DFT results

| Compound | System | Theory | Remark | Result |
|---|---|---|---|---|
| the gas-phase reaction SiCl3(CH2CH2CH3) + Si(CH3)(OSiH3)3 → SiCl2(CH3)(CH2CH2CH3) + SiCl(OSiH3)3 | second reactant: a molecular model of a methyl; surface modeled: a low-k organosilicate | ωB97M-V//ωB97X-D3(BJ) | not checked against measurements | activation enthalpy at 298 K relative to the separated reactants on the singlet surface 262.8 kJ mol⁻¹ |
| the gas-phase reaction Rh(thd)3 + H2 → RhH(thd)2 + Hthd | thd: 2,2,6,6-tetramethyl-3,5-heptanedionato | r2SCAN-D4//PBE0-D3(BJ) | not checked against measurements; oxidative addition wasn't searched | one-step activation enthalpy at 298 K relative to the separated reactants 159.4 kJ mol⁻¹ |
| the gas-phase reaction MoO2Br2 + SiF(OH)(OSiH3)2 → MoO(OSiF(OSiH3)2)(OH)Br2 | second reactant: a molecular model of a silanol beside a fluoride; surface modeled: silica | ωB97M-V//ωB97X-D3(BJ) | not checked against measurements | activation enthalpy at 298 K relative to the separated reactants on the singlet surface 62.3 kJ mol⁻¹ |
| gas-phase reaction TiI4 + H2 → TiHI3 + HI | - | ωB97M(2)//PBE0-D3(BJ) | not checked against measurements; the saddle lies below the separated products | one-step activation enthalpy at 298 K relative to the separated reactants 185.0 kJ mol⁻¹ |
| protonolysis reaction Ni(CH₂CHCH₂)₂(g) + CH₃OH(g) → Ni(CH₂CHCH₂)(CH₃O)(g) + CH₃CHCH₂(g) | - | r2SCAN-D4//ωB97X-D3(BJ) | the same calculation in ωB97M-V missed its lab check on activation energies; the saddle lies below the separated products; part of the path wasn't followed, so the barrier may be higher | activation enthalpy at 298 K relative to the separated reactants on the singlet surface 31.0 kJ mol⁻¹ |
| gas-phase reaction Hf(CH3O)(MeCp)2(CH3) + cyclo[NHSiH2NHSiH2] → Hf(cyclo[NSiH2NHSiH2])(CH3O)(MeCp)(CH3) + MeCpH | second reactant: a molecular model of a silazane ring of two Si; surface modeled: silicon nitride; MeCpH: 1-methylcyclopentadiene | ωB97M-V//ωB97X-D3(BJ) | not checked against measurements; a structure keeps a stray imaginary mode | activation enthalpy at 298 K relative to the separated reactants on the singlet surface 110.4 kJ mol⁻¹ |
| gas-phase oxidative-addition pathway from Co(CO)₂(NO) + CH₃CH₂I to Co(C₂H₅)I(CO)₂(NO) | - | PW6B95-D3(BJ)//ωB97X-D3(BJ) | the same calculation in ωB97M-V missed its lab check on activation energies; spin-contaminated; backside and radical paths weren't searched | activation enthalpy at 298 K relative to the separated reactants on the singlet surface 56.4 kJ mol⁻¹ |
| the gas-phase reaction Co(MeCp)(chd) + H2 → CoH(chd) + MeCpH | chd: 1,3-cyclohexadiene | CCSD(T)//PBE0-D3(BJ) | not checked against measurements; the saddle lies below the separated products; a large T1 diagnostic; the products need a change of spin; oxidative addition wasn't searched | one-step activation enthalpy at 298 K relative to the separated reactants 202.9 kJ mol⁻¹ |